Formula	Space group	Case	Method	Remark	Net moment [μB/atom]	experimental value
Y2MnFeO6	P-6m2	at 16 GPa	GGA-PBEsol	not the ground state	0.72	-
Mo4AlS8	F-43m	at 1.5 GPa	HSE06	-	0.08	-
VMoSe3Te	P3m1	-	GGA-PBE	-	0.14	-
LaFe3Si2	P6/mmm	-1.2% biaxial strain in the (0001) plane	rSCAN	-	0.00	-
CrNbCSi	R3m	-	vdW-DF2	-	0.33	-
Fe2SeTe	P-6m2	-	LDA	-	0.71	-
fcc cobalt	-	-	r²SCAN	-	1.86	saturation moment per atom 1.7 μB (fcc, bulk phase value)
Cs2CrCl4 (cesium tetrachlorochromate(II))	I4/mmm	+1% biaxial strain in the (001) plane	GGA-PBE	-	0.57	-